Simulation summary

Calculations on rhombohedral Al5N4Sb (space group R3m) with DFT-PBEsol yield a volume of 13.3 Å³/atom.

With DFT-PBEsol, we obtain for tetragonal magnesium gold sulfide MgAu2S4 (space group I4_1/a) a volume of 18.8 Å³/atom.